Compound	Space group	System	Theory	Remark	Result	measured
TaZrC	P3m1	in the HfZrC lattice	r2SCAN+rVV10	-	density of states within about 0.2 eV of the Fermi level 1.077 states/eV per atom; mean Fermi velocity 2.486 10⁵ m/s; Drude plasma energy (mean over directions) 3.951 eV; Drude plasma energy (in the basal plane) 3.881 eV; Drude plasma energy (along c) 4.087 eV; resistivity times mean free path, ρλ (mean over directions) 9.448 10⁻¹⁶ Ω m²	-
MoPt2Ag	P4/mmm	-	HSE12s	-	lowest optical phonon at the zone centre (negative if imaginary) 89.21 cm⁻¹	-
yttrium tantalate	Pnc2	in the ScTaO<sub>4</sub> lattice	HSE06 hybrid DFT	-	theoretical band gap 5.19 eV	unstrained YTaO4 (phase not stated): optical gap 5.0 eV (luminescence excitation spectrum)
Zr<sub>5</sub>C	R-3m	-	PET-OMAD-S (machine-learned potential)	without LO-TO splitting	highest zone-center phonon 597 cm⁻¹	-